Calculated properties

## 2H-SnS$_2$
vdW-DF-C09 results
bulk modulus: 41 GPa
experiment: bulk modulus = 29 GPa (berndtite, single crystal, isothermal, linear P-V fit to 5 GPa, static compression)

## intermetallic Mg$_4$CePtAg$_2$ (R$\bar{3}$m, No. 166)
PET-OMat-S (machine-learned potential) results
bulk modulus: 92 GPa

## intermetallic CoNiAl$_4$ (R$\bar{3}$m, No. 166)
PET-OMat-S (machine-learned potential) results
bulk modulus: 111 GPa

## scandium indium nitride ScInN$_2$ (P$\bar{4}$m2, No. 115)
GGA-PBE results
bulk modulus: 130 GPa

## hafnium cobalt iridium silicide HfCoIrSi$_2$ (Cmme, No. 67)
PET-OMat-S (machine-learned potential) results
bulk modulus: 195 GPa

## wurtzite GaAs (P63mc)
GGA-PBEsol results
bulk modulus: 71 GPa
experiment: GaAs (zincblende, F-43m): bulk modulus = 75.4 GPa

## intermetallic Mn$_3$Co$_3$Ga$_2$ (R$\bar{3}$m, No. 166)
MACE-MPA-0 (machine-learned potential) results
bulk modulus: 128 GPa

## O4 Si1 Te1 (Cmmm, No. 65)
PET-OMat-S (machine-learned potential) results
bulk modulus: 181 GPa

## indium gallium antimonide InGaSb$_2$ (P3m1, No. 156)
LDA results
bulk modulus: 50 GPa

## indium gallium sulfide InGaS$_2$ (P$\bar{6}$m2, No. 187)
SevenNet-l3i5+D3(BJ) (machine-learned potential) results
bulk modulus: 35 GPa

## cubic CsSnBr$_3$
GGA-PBEsol results
bulk modulus: 23 GPa

## lead silicide Pb$_2$Si$_3$ (Cm, No. 8)
PET-MAD-S 1.6 (machine-learned potential) results
bulk modulus: 56 GPa

## lonsdaleite (C) (P63/mmc)
GGA-PBE results
bulk modulus: 435 GPa
experiment: C (cubic, Fd-3m): bulk modulus = 442 GPa (298 K)

## tantalum niobium phosphide Ta$_2$NbP$_3$ (P$\bar{6}$2c, No. 190)
GGA-PBEsol results
bulk modulus: 166 GPa

## half-Heusler TaFeSb (F-43m)
WC results
bulk modulus: 195 GPa

## zinc blende AlP (F$\bar{4}$3m, No. 216)
PBEsol+D3 results
bulk modulus: 87 GPa
experiment: bulk modulus = 95 GPa